| Crystal | Case | Theory | Remark | TS energy referenced to the separated reactants, neutral dangling bond and gas-phase HCl [eV] |
|---|---|---|---|---|
| a Si dangling bond (backed by two Si and one O) near the interface of Al2O3 on Si(001) | 0.6 Å into the Si from interface 2, the lower (001) face of Si against Al2O3, total charge 0, reaction: Si• + HCl → Si-Cl + H | HISS | one path at one site in one model; the released atom ends up bonded, not free; an end point may not be fully relaxed; more than one step, with one saddle converged; not checked against measurements | 1.01 |